NiCu6Zn [P4/mmm], neutral Ni-on-Zn antisite, 32-atom cell, from the pure elements by HSE06 (remark: doubtful: it includes the strain energy of another functional's geometry) → E_f 0.36 eV
RbBe2F5 [C2], neutral Be vacancy, 32-atom cell, from the pure elements by HSE06 → E_f 11.96 eV
Zr5Ga2Sb [Fmmm], neutral Ga-on-Zr antisite (11-fold site), 32-atom cell, from the pure elements by PET-OMAD-S (machine-learned potential) → E_f 1.00 eV
BaCuSi [P4/nmm, No. 129], neutral interstitial H atom (H_i), 24-atom cell, from the pure elements by rMS-RPBEl (remark: doubtful: it includes the strain energy of another functional's geometry) → E_f -0.19 eV
Sr2CaLaIr [P4/mmm], neutral Ir vacancy, 30-atom cell, from the pure elements by PET-MAD-S 1.6 (machine-learned potential) → E_f 1.21 eV
CrAs2 [Pnn2, No. 34], neutral interstitial Cu atom (Cu_i), 36-atom cell, As-rich by r2SCAN (remark: doubtful: it includes the strain energy of another functional's geometry) → E_f 2.45 eV
ZrTaSe2Te2 [P-3m1, No. 164], neutral Te self-interstitial (Te_i), 24-atom cell, from the pure elements by HSE06+D3(BJ) (remark: doubtful: it includes the strain energy of another functional's geometry) → E_f 1.44 eV
YAlN2 [P-4m2, No. 115], neutral Al-on-Y antisite (AlY), 32-atom cell, from the pure elements by r2SCAN → E_f 0.02 eV
TaRh2 [P63/mmc, No. 194], neutral Rh vacancy defect (VRh) (14-fold site), 36-atom cell, Rh-rich by r2SCAN → E_f 2.19 eV
Pb3S2Te [P-1, No. 2], neutral Te vacancy defect (VTe), 24-atom cell, from the pure elements by r2SCAN+SOC (remark: doubtful: it includes the strain energy of another functional's geometry) → E_f 1.64 eV
Mg4In3Ga2 [C2/m, No. 12], neutral In vacancy defect (VIn) (next to 3 Ga, 2 In and 7 Mg), 36-atom cell, from the pure elements by MS-PBEl (remark: doubtful: it includes the strain energy of another functional's geometry) → E_f 0.88 eV
ZrGa2Al [I-4m2, No. 119], neutral Ga-on-Al antisite (GaAl), 36-atom cell, from the pure elements by r2SCAN+SOC → E_f 0.08 eV
YScN2 [R3m, No. 160], neutral Sc vacancy defect (VSc) (site 2 of 4), 48-atom cell, from the pure elements by r2SCAN+D3(BJ) → E_f 10.37 eV
Cu3ZnAl2 [Imma, No. 74], neutral Cu vacancy defect (VCu) (14-fold site), 24-atom cell, from the pure elements by SOGGA (remark: doubtful: it includes the strain energy of another functional's geometry) → E_f 0.44 eV
CdZn3STe3 [Pmm2, No. 25], neutral Cd vacancy defect (VCd), 32-atom cell, from the pure elements by LDA (remark: doubtful: it includes the strain energy of another functional's geometry) → E_f 2.24 eV
ZrTa2MoS8 [Pmm2, No. 25], neutral Mo-on-Ta antisite (MoTa) (site 1 of 2), 24-atom cell, from the pure elements by r2SCAN+rVV10 (remark: doubtful) → E_f 0.96 eV
Hf4SSe3Te4 [Pm, No. 6], neutral S-on-Te antisite (STe) (site 4 of 4), 24-atom cell, from the pure elements by LDA (remark: doubtful: it includes the strain energy of another functional's geometry) → E_f -1.17 eV
NiGa2Al [P21/m, No. 11], neutral Al-on-Ni antisite (AlNi), 24-atom cell, from the pure elements by r2SCAN-L (remark: doubtful: it includes the strain energy of another functional's geometry) → E_f 2.32 eV
Pt3S2Se2Te2 [C2/m, No. 12], neutral Se-on-Te antisite (SeTe), 27-atom cell, from the pure elements by r2SCAN+rVV10 → E_f -0.14 eV
Ti4NiAl7 [Immm], neutral Ti vacancy (next to 10 Al and 2 Ti), 36-atom cell, from the pure elements by r2SCAN → E_f 2.67 eV
Ta6NbN7 [Amm2], neutral N interstitial, 28-atom cell, from the pure elements by r2SCAN → E_f 5.41 eV
Sr2IrPt3Ge4 [P-4m2, No. 115], neutral Sr self-interstitial (Sr_i), 30-atom cell, from the pure elements by optPBE-vdW (remark: doubtful: it includes the strain energy of another functional's geometry) → E_f 5.06 eV
CuHg2GaTe4 [I-4, No. 82], neutral Te vacancy defect (VTe), 32-atom cell, from the pure elements by SevenNet-l3i5 (machine-learned potential) → E_f 1.62 eV
Mg3ZnO4 [P-43m], neutral Zn vacancy, 32-atom cell, from the pure elements by LDA → E_f 7.22 eV